First-principles data

We ran PET-MAD-S 1.6+D3(BJ) (machine-learned potential) on ordered Rb0.25Na0.75H (Pm-3m) (remark: doubtful: the cell and its end members may not have kept one structure) and found that its excess enthalpy over a mechanical mixture of Fm-3m NaH and Fm-3m RbH is 115.5 meV atom⁻¹.